DFT results

rhombohedral GaSc3O6 in R-3, nonmagnetic calculation; r2SCAN; average volume per atom 11.4 A^3/atom